Calculated properties

crystal	functional	remark	result
GaN/Al0.875In0.125N heterostructure (substrate: In0.125Ga0.875N(0001))	HSE06 + SOC	this method failed a lab check: barrier for holes	band offset VBM(GaN) − VBM(In0.125Al0.875N) 0.426 eV
NaSbO3/Ag0.5K0.5TaO3 heterostructure (substrate: SrTiO3(001))	a dielectric-dependent hybrid + SOC	-	band offset VBM(NaSbO3) − VBM(K0.5Ag0.5TaO3) -1.03 eV; calculated band gap E_g of NaSbO3 3.31 eV; calculated band gap E_g of Ag0.5K0.5TaO3 3.50 eV
BiAlO3/NaSbO3 heterostructure (substrate: NdGaO3(001))	a dielectric-dependent hybrid + SOC	-	band offset VBM(BiAlO3) − VBM(NaSbO3) 1.30 eV; calculated band gap E_g of BiAlO3 2.88 eV; calculated band gap E_g of NaSbO3 3.60 eV
NaSbO3/Ba0.5Sr0.5Ti0.25Ge0.75O3 on SrTiO3(001)	a dielectric-dependent hybrid + SOC	-	band offset VBM(NaSbO3) − VBM(Ba0.5Sr0.5Ti0.25Ge0.75O3) -1.02 eV; calculated band gap E_g of NaSbO3 3.31 eV; calculated band gap E_g of Ba0.5Sr0.5Ti0.25Ge0.75O3 3.74 eV
Ge/Ga0.25Al0.75As heterostructure (substrate: GaAs(110))	HSE06 + SOC	-	band offset VBM(Ge) − VBM(Al0.75Ga0.25As) 1.09 eV; calculated band gap E_g of Ge 0.711 eV; calculated band gap E_g of Ga0.25Al0.75As 1.95 eV
BiGaO3/NaSbO3 on Ba0.5Sr0.5TiO3(001)	a dielectric-dependent hybrid + SOC	-	band offset VBM(BiGaO3) − VBM(NaSbO3) 1.56 eV; calculated band gap E_g of BiGaO3 3.06 eV; calculated band gap E_g of NaSbO3 2.95 eV
Al0.6875Ga0.3125N/AlN on In0.14Al0.86N(10−10)	HSE06 + SOC	this method failed a lab check: barrier for holes	band offset VBM(Al0.6875Ga0.3125N) − VBM(AlN) 0.362 eV